First-principles data

Task: estimate the DD-PBE0 on HSE06 geometries result for Sc on Hf's site next to interstitial Li in monoclinic HfO2 (P21/c) (charge +1, spin 1/2, about C1 symmetry, nucleus: Hf with 7 O at 2.03 to 2.27 Å, 2.27 Å from the atom with the most spin) (remark: the isotropic part lacks core polarization).
Answer: A_iso(¹⁷⁷Hf) -10.7 MHz and axial part (A∥ − A_iso)/2 of the ¹⁷⁷Hf hyperfine tensor -0.33 MHz